W(CO)$_{6}$ on clean Ta(110), adsorbed without dissociation, 0.81/nm² | r2SCAN+rVV10 (remark: at best metastable, as a reacted form is lower in r2SCAN+rVV10) | shortest adsorbate–surface W–Ta distance 2.80 Å | shortest adsorbate–surface C–Ta distance 2.08 Å | shortest adsorbate–surface O–Ta distance 2.18 Å | largest change in d(W–C) from the free to the adsorbed molecule 0.338 Å | largest change in d(C–O) from the free to the adsorbed molecule 0.255 Å